First-principles data

Formula & Space group & Case & Theory & Result \\
\hline
ScHfMn$_4$ & F$\bar{4}$3m, cubic & - & r2SCAN & permittivity at 633 nm (ε1) -2.1; permittivity at 633 nm (ε2) 22 \\
K$_3$LiHf$_2$S$_6$ & C2/m, monoclinic & - & r2SCAN shifted to the HSE06 gap & refractive index at 589 nm (perpendicular to the ab plane) 2.31; refractive index at 589 nm (along b) 2.48; refractive index at 589 nm (along a) 2.49 \\
Sr$_3$ZnSn$_3$ & C2/m, monoclinic & - & r2SCAN & states at the Fermi level 0.17 per eV per atom \\
Ti$_5$CoPd$_4$ & Pmm2, orthorhombic & - & r2SCAN & formation energy -0.47 eV/atom \\
BaPd2S4 & P21/m & - & r2SCAN shifted to the HSE06 gap & refractive index at long wavelengths 2.90; electronic permittivity 8.41; refractive index at 589 nm 3.62; birefringence at long wavelengths 0.149; birefringence at 589 nm 0.446; onset of direct absorption at 1 per μm 2.06 eV \\
Ag$_2$P$_3$O$_9$ & P6$_3$/mcm, hexagonal & - & r2SCAN & Curie temperature 129 K; mean field temperature 218 K; Curie Weiss temperature 218 K; magnon bandwidth 482 meV \\
Rb(O$_2$)$_3$F$_2$ & C2/m, monoclinic & - & HSE06 & computed band gap 0.09 eV \\
Sr$_2$Sc$_2$Sn$_2$O & I4/mmm, tetragonal & 119Sn Mössbauer effect & r2SCAN & isomer shift against CaSnO3 or SnO2 (Sn) 1.80 mm/s; quadrupole splitting (Sn) 0.01 mm/s; field gradient Vzz (Sn) -0.149 ×10²¹ V/m²; field gradient's asymmetry (Sn) 0.00 \\